Simulation summary

tetragonal Ba3SiO5 (tribarium silicate) (space group #140), element: O, face: (0 0 1) | r2SCAN | energy to create one oxygen vacancy on a crystal facet 4.64 eV